Calculated properties

Calculations on the short-circuited RuO2(100)/Pca2_1-Hf0.5Zr0.5O2(001)/RuO2(100) heterostructure with each electrode terminated by its O plane (10 cation planes thick, ordered alloy, rutile RuO2 strained to fit the film, abrupt single-domain model, polarization counted from cubic fluorite, at the interface that the polarization points toward) with r2SCAN+rVV10 (remark: not checked against measurements; the film reconstructed here) yield an O(film)–Ru(electrode) contacts per unit interface area of 7.6 per nm², a min. contact length (film O to electrode Ru) of 1.85 Å, an average contact length d_avg from oxygen in the film to ruthenium in the electrode of 2.01 Å, a Hf(film)–O(electrode) contacts per unit interface area of 5.0 per nm², a min. contact length (film Hf to electrode O) of 2.02 Å and an average contact length d_avg from hafnium in the film to oxygen in the electrode of 2.09 Å.